Calculated properties

Task: estimate the PBEsol result for Au8Ag3 (space group C2/m) ((001)-plane biaxial strain: -3%).
Answer: average DOS within approximately ±0.4 eV of the Fermi level 0.266 states/eV per atom, energy relative to the unstrained structure 13.18 meV atom⁻¹ and average in-plane stress (tensile positive) -4.018 GPa

Q: What does OFR2 give for SrMg6Zn4 (space group P-6m2)?
A: The average DOS within approximately ±0.4 eV of the Fermi level is 0.377 states/eV per atom.